Calculated properties

According to hybrid DFT (HSE06), GaAl4P4As in R3m (remark: doubtful: it includes the strain energy of another functional's geometry) has a formation energy per atom of -0.66 eV per atom.